Computed values

Formula	Symmetry	Theory	Remark	Magnetic moment [μB/atom]
tetragonal Sr2Nb5O9	P4/mmm	DFT-PBEsol	-	0.00
tetragonal Gd4Te7	P-4m2	DFT-r2SCAN	the magnetic order is undecided	2.55
triclinic Pt5Cu6	P1	DFT-r2SCAN	-	0.00
rhombohedral CdGa2Se2	R-3m	rev-vdW-DF2	-	0.00
cubic Ti4TaIr3	Im-3m	DFT-r2SCAN	-	0.00
Pb15ZnTe16	R3m	HSEsol	-	0.00
Tm2Ni4Ga3	Cmce	DFT-r2SCAN	4f moments left out	0.00
monoclinic Cu6Zn5Ge	P2/m	r2SCAN+rVV10	-	0.00
tetragonal MnTaO4	I41md	DFT-r2SCAN	-	0.67
NiTeO4	P21/c	r2SCAN+U+rVV10	-	0.00
Pd4Pt3	C2/m	DFT-r2SCAN	-	0.00
tetragonal Ru3Rh4	I4/mmm	DFT-r2SCAN	-	0.00
orthorhombic Ta2Ni3Rh3	Amm2	DFT-r2SCAN	the magnetic order is undecided	0.04
rhombohedral GaAl15Sb16O48	R3	optB86b-vdW	-	0.00
HfTa2Se6	C2/m	r2SCAN+rVV10	-	0.00
monoclinic LaC2IO6	C2/c	r2SCAN+rVV10	-	0.00